DFT results

r²SCAN+rVV10 with HSE06 band edges gives the V_In defect in In₂ZnTe₃Se in P1, No. 1 (under growth conditions most conducive to the defect, on the 1a site at (0.48, 0.52, 1.0)) a formation energy in the -3 charge state with the Fermi level at the valence band maximum of 4.98 eV.
r²SCAN+U gives the (100) NbSn₂MnO₈ surface in Cmmm, No. 65 (terminated by 2 O, with MnSn₂NbO₄ beneath) a specific surface energy of 0.93 J m⁻².